r2SCAN+rVV10 run on β-mercuric iodate finished: maximum acousto-optic figure of merit M_2 for longitudinal waves = 43.60 10⁻¹⁵ s³/kg, Brillouin figure (n⁷p²/ρv)_max = 982 10⁻⁹ m² s/kg, orientation-averaged dn/dp = 23.84 10⁻³ per GPa, highest photoelastic stress coefficient = 36.71 per TPa
r2SCAN+rVV10 run on monoclinic Tl5SrTiNbSe8 (Pc) finished: maximum acousto-optic figure of merit M_2 for longitudinal waves = 492.94 10⁻¹⁵ s³/kg, Brillouin figure (n⁷p²/ρv)_max = 5047 10⁻⁹ m² s/kg, orientation-averaged dn/dp = 107.91 10⁻³ per GPa, highest photoelastic stress coefficient = 49.24 per TPa
r2SCAN+rVV10 run on tetragonal YAsO3 (P4_12_12) finished: maximum acousto-optic figure of merit M_2 for longitudinal waves = 12.96 10⁻¹⁵ s³/kg, Brillouin figure (n⁷p²/ρv)_max = 257 10⁻⁹ m² s/kg, orientation-averaged dn/dp = 8.83 10⁻³ per GPa, highest photoelastic stress coefficient = 6.79 per TPa
r2SCAN+rVV10 run on Li2Mg12ScAlO16 (P4/mmm) finished: maximum acousto-optic figure of merit M_2 for longitudinal waves = 0.34 10⁻¹⁵ s³/kg, Brillouin figure (n⁷p²/ρv)_max = 0 10⁻⁹ m² s/kg, orientation-averaged dn/dp = -0.94 10⁻³ per GPa, highest photoelastic stress coefficient = 2.48 per TPa
r2SCAN+rVV10 run on CaHgO2 (C2/m) finished: maximum acousto-optic figure of merit M_2 for longitudinal waves = 10.53 10⁻¹⁵ s³/kg, Brillouin figure (n⁷p²/ρv)_max = 189.8 10⁻⁹ m² s/kg
r2SCAN+rVV10 run on monoclinic thallium samarium tungsten oxide TlSmW2O8 (C2/c) finished: maximum acousto-optic figure of merit M_2 for longitudinal waves = 12.69 10⁻¹⁵ s³/kg, Brillouin figure (n⁷p²/ρv)_max = 424 10⁻⁹ m² s/kg, orientation-averaged dn/dp = 8.22 10⁻³ per GPa, highest photoelastic stress coefficient = 6.85 per TPa
r2SCAN+rVV10 run on CsLaIn4I8 (P1) finished: maximum acousto-optic figure of merit M_2 for longitudinal waves = 587.75 10⁻¹⁵ s³/kg, Brillouin figure (n⁷p²/ρv)_max = 3519 10⁻⁹ m² s/kg, orientation-averaged dn/dp = 123.01 10⁻³ per GPa
r2SCAN+rVV10 run on BaSb2B2O7 (R32) finished: maximum acousto-optic figure of merit M_2 for longitudinal waves = 17.63 10⁻¹⁵ s³/kg, Brillouin figure (n⁷p²/ρv)_max = 492.9 10⁻⁹ m² s/kg, orientation-averaged dn/dp = 10.71 10⁻³ per GPa, highest photoelastic stress coefficient = 23.3 per TPa
r2SCAN+rVV10 run on monoclinic yttrium aluminum nitride YAl3N4 (Cm) finished: maximum acousto-optic figure of merit M_2 for longitudinal waves = 0.55 10⁻¹⁵ s³/kg, Brillouin figure (n⁷p²/ρv)_max = 64.0 10⁻⁹ m² s/kg, orientation-averaged dn/dp = -1.23 10⁻³ per GPa, highest photoelastic stress coefficient = 5.17 per TPa
r2SCAN+rVV10 run on HfZrBr8 (C2) finished: maximum acousto-optic figure of merit M_2 for longitudinal waves = 128.30 10⁻¹⁵ s³/kg, Brillouin figure (n⁷p²/ρv)_max = 1001 10⁻⁹ m² s/kg, orientation-averaged dn/dp = 51.87 10⁻³ per GPa, highest photoelastic stress coefficient = 18.08 per TPa
r2SCAN+rVV10 run on monoclinic K4Tl8La4SeS11 (Pm) finished: maximum acousto-optic figure of merit M_2 for longitudinal waves = 678.40 10⁻¹⁵ s³/kg, Brillouin figure (n⁷p²/ρv)_max = 3464 10⁻⁹ m² s/kg, orientation-averaged dn/dp = 88.26 10⁻³ per GPa
r2SCAN+rVV10 run on triclinic Ag2CuPO4 (P1) finished: maximum acousto-optic figure of merit M_2 for longitudinal waves = 27.22 10⁻¹⁵ s³/kg, Brillouin figure (n⁷p²/ρv)_max = 1092.4 10⁻⁹ m² s/kg, orientation-averaged dn/dp = 13.12 10⁻³ per GPa, highest photoelastic stress coefficient = 24.6 per TPa
r2SCAN+rVV10 run on monoclinic hafnium zirconium chloride HfZrCl8 (C2) finished: maximum acousto-optic figure of merit M_2 for longitudinal waves = 89.24 10⁻¹⁵ s³/kg, Brillouin figure (n⁷p²/ρv)_max = 705 10⁻⁹ m² s/kg, orientation-averaged dn/dp = 51.28 10⁻³ per GPa, highest photoelastic stress coefficient = 10.3 per TPa
r2SCAN+rVV10 run on KAuH3 (P4/mbm) finished: maximum acousto-optic figure of merit M_2 for longitudinal waves = 8016.33 10⁻¹⁵ s³/kg, Brillouin figure (n⁷p²/ρv)_max = 23264.9 10⁻⁹ m² s/kg, orientation-averaged dn/dp = 202.91 10⁻³ per GPa, highest photoelastic stress coefficient = 384.6 per TPa
r2SCAN+rVV10 run on monoclinic CdZn3(CN2)4 (C2) finished: maximum acousto-optic figure of merit M_2 for longitudinal waves = 7.82 10⁻¹⁵ s³/kg, Brillouin figure (n⁷p²/ρv)_max = 242.4 10⁻⁹ m² s/kg, orientation-averaged dn/dp = 12.68 10⁻³ per GPa, highest photoelastic stress coefficient = 23.2 per TPa
r2SCAN+rVV10 run on Cs3Rb5(SH)4I4 (P4) finished: maximum acousto-optic figure of merit M_2 for longitudinal waves = 27.70 10⁻¹⁵ s³/kg, Brillouin figure (n⁷p²/ρv)_max = 257.1 10⁻⁹ m² s/kg, orientation-averaged dn/dp = 36.84 10⁻³ per GPa, highest photoelastic stress coefficient = 9.90 per TPa
r2SCAN+rVV10 run on monoclinic Y2O2(O2) (C2/m) finished: maximum acousto-optic figure of merit M_2 for longitudinal waves = 0.78 10⁻¹⁵ s³/kg, Brillouin figure (n⁷p²/ρv)_max = 67.0 10⁻⁹ m² s/kg, orientation-averaged dn/dp = 2.77 10⁻³ per GPa, highest photoelastic stress coefficient = 35.7 per TPa
r2SCAN+rVV10 run on orthorhombic sodium copper aluminum telluride NaCuAl2Te4 (Pmn2_1) finished: maximum acousto-optic figure of merit M_2 for longitudinal waves = 7.22 10⁻¹⁵ s³/kg, Brillouin figure (n⁷p²/ρv)_max = 139.8 10⁻⁹ m² s/kg, orientation-averaged dn/dp = 2.66 10⁻³ per GPa, highest photoelastic stress coefficient = 40.9 per TPa
r2SCAN+rVV10 run on tetragonal cesium indium oxide CsInO2 (I-42d) finished: maximum acousto-optic figure of merit M_2 for longitudinal waves = 6.10 10⁻¹⁵ s³/kg, Brillouin figure (n⁷p²/ρv)_max = 95.8 10⁻⁹ m² s/kg, orientation-averaged dn/dp = 7.18 10⁻³ per GPa, highest photoelastic stress coefficient = 22.9 per TPa
r2SCAN+rVV10 run on Lu4Zr3O12 (P-1) finished: maximum acousto-optic figure of merit M_2 for longitudinal waves = 0.71 10⁻¹⁵ s³/kg, Brillouin figure (n⁷p²/ρv)_max = 88.6 10⁻⁹ m² s/kg, orientation-averaged dn/dp = 1.32 10⁻³ per GPa, highest photoelastic stress coefficient = 6.40 per TPa
r2SCAN+rVV10 run on orthorhombic rubidium copper hafnium sulfide RbCuHfS3 (Cmcm) finished: maximum acousto-optic figure of merit M_2 for longitudinal waves = 27.57 10⁻¹⁵ s³/kg, Brillouin figure (n⁷p²/ρv)_max = 1057.8 10⁻⁹ m² s/kg, orientation-averaged dn/dp = 21.97 10⁻³ per GPa, highest photoelastic stress coefficient = 15.7 per TPa
r2SCAN+rVV10 run on monoclinic indium aluminum nitride In3AlN4 (Cm) finished: maximum acousto-optic figure of merit M_2 for longitudinal waves = 13.26 10⁻¹⁵ s³/kg, Brillouin figure (n⁷p²/ρv)_max = 1373 10⁻⁹ m² s/kg, orientation-averaged dn/dp = -9.82 10⁻³ per GPa, highest photoelastic stress coefficient = 5.53 per TPa
r2SCAN+D4 run on orthorhombic mercury(II) metavanadate (Pbca) finished: maximum acousto-optic figure of merit M_2 for longitudinal waves = 18.76 10⁻¹⁵ s³/kg, Brillouin figure (n⁷p²/ρv)_max = 704.9 10⁻⁹ m² s/kg, orientation-averaged dn/dp = 11.22 10⁻³ per GPa, highest photoelastic stress coefficient = 17.2 per TPa
r2SCAN+rVV10 run on rhombohedral hafnium tin oxide HfSnO3 (R3m) finished: maximum acousto-optic figure of merit M_2 for longitudinal waves = 8.16 10⁻¹⁵ s³/kg, Brillouin figure (n⁷p²/ρv)_max = 278 10⁻⁹ m² s/kg, orientation-averaged dn/dp = 6.61 10⁻³ per GPa, highest photoelastic stress coefficient = 4.07 per TPa